Simulation summary

1. BiFe$_{2}$CaO$_{6}$ (space group #146), magnetic ordering: ferromagnetic: DFT-r2SCAN formation energy -1.86 eV per atom
2. NiAlCl6 (space group C2/m), +4.5% biaxial strain in the (100) plane, other dimensions held: rev-vdW-DF2 magnetic moment 0.12 μB per atom
3. AgCuMgI$_{4}$ (space group #39): DFT-r2SCAN formation energy -0.78 eV per atom
4. AlIn$_{2}$GaN$_{4}$ (space group #123), constrained to the ScIn$_{2}$AlN$_{4}$ lattice: DFT-r2SCAN mean distance to the nearest neighbour 2.252 Å, mean distance from the Ga site to its 6 nearest neighbours 2.256 Å
5. SnInNaTe$_{4}$ (space group #82): DFT (LDA) theoretical band gap 1.28 eV
6. PtPd$_{3}$Ta$_{4}$ (space group #42): MACE-MPA-0 (machine-learned potential) (remark: without LO-TO splitting) highest zone-center phonon 171 cm⁻¹
7. L12 Ru$_{3}$Nb, uniaxial strain ε = +1.2% along [110]: WC density of states within about 0.2 eV of the Fermi level 1.151 states/eV per atom, mean Fermi velocity 4.651 10⁵ m/s
8. stillwellite-type PbBPO$_{5}$, +1.2% equibiaxial strain in (10$\bar{1}$0): DFT-r2SCAN median energy of the optical transitions 10.30 eV, energy relative to the unstrained cell 1.817 meV/atom, mean in-plane stress, positive in tension 2.415 GPa